Calculated properties

With DFT (PBEsol), we obtain for CSi7 in R3m a formation energy from the elements of 0.2 eV/atom.

Calculations on BiSbTe3 in Cm with MACE-MPA-0 (machine-learned potential) (remark: doubtful: it includes the strain energy of another functional's geometry) yield a formation energy from the elements of -0.2 eV/atom.

Calculations on Sc2PBr3 in P4/mmm with PET-MAD-S 1.6 (machine-learned potential) yield a formation energy from the elements of -1.6 eV/atom.

With DFT (r2SCAN), we obtain for SnSi7C4Ge4 in P3m1 (remark: doubtful: it includes the strain energy of another functional's geometry) a formation energy from the elements of 0.4 eV/atom.

With DFT (r2SCAN), we obtain for PbSb2Te4 in R-3m (remark: doubtful: it includes the strain energy of another functional's geometry) a formation energy from the elements of -0.2 eV/atom.

With DFT (r2SCAN), we obtain for ordered Hf0.2Zr0.8N in R-3m (remark: doubtful: it includes the strain energy of another functional's geometry) a formation energy from the elements of -2.0 eV/atom.

With PBE+D3(BJ), we obtain for SnPb2SiCl12 in C2 a formation energy from the elements of -1.2 eV/atom.

With DFT (PBE), we obtain for Co12MgLiP8 in P-6m2 a formation energy from the elements of -0.7 eV/atom.

With PW91, we obtain for Sc5YN6 in C2/m (remark: doubtful: it includes the strain energy of another functional's geometry) a formation energy from the elements of -1.9 eV/atom.

With DFT (r2SCAN), we obtain for C2Si in P3m1 a formation energy from the elements of 0.2 eV/atom.

Calculations on InBP2 in R3m with DFT (PBEsol) yield a formation energy from the elements of 0.1 eV/atom.

With MACE-MPA-0 (machine-learned potential), we obtain for Ba2GeSe2TeS in Pm a formation energy from the elements of -1.3 eV/atom.

With DFT (r2SCAN), we obtain for In4CuAg in I422 a formation energy from the elements of 0.0 eV/atom.

Calculations on Al3In2B3N8 in Pm with WC (remark: doubtful: it includes the strain energy of another functional's geometry) yield a formation energy from the elements of -0.7 eV/atom.

Calculations on TiSiO4 in P2/c with vdW-DF-cx (remark: doubtful: it includes the strain energy of another functional's geometry) yield a formation energy from the elements of -3.0 eV/atom.

Calculations on orthorhombic MgSiN2 in Pna21 with PET-MAD-S 1.6 (machine-learned potential) yield a formation energy from the elements of -1.4 eV/atom.

Calculations on h-BN-type MgO with DFT (PBEsol) yield a formation energy from the elements of -2.7 eV/atom. In experiments on MgO (Fm-3m), the formation enthalpy is -601.6 kJ/mol.

With SevenNet-0 (machine-learned potential), we obtain for AlGaYN3 in P21 a formation energy from the elements of -1.1 eV/atom.

Calculations on ordered Sc0.6Ga0.4N in C2/m with PW91 (remark: doubtful: it includes the strain energy of another functional's geometry) yield a formation energy from the elements of -1.4 eV/atom.

With DFT (PBE), we obtain for InSn3 in I4/mmm a formation energy from the elements of 0.0 eV/atom.

With MACE-MPA-0+D3(BJ) (machine-learned potential), we obtain for BiSbSTe2 in R3m a formation energy from the elements of -0.3 eV/atom.

Calculations on Sn3ZrSe7S in Cm with DFT-LDA yield a formation energy from the elements of -0.6 eV/atom.

With DFT (PBEsol), we obtain for TaCu3SeS3 in R3m a formation energy from the elements of -0.6 eV/atom.

Calculations on CsTlTiF6 in P3m1 with DFT (PBEsol) yield a formation energy from the elements of -3.0 eV/atom.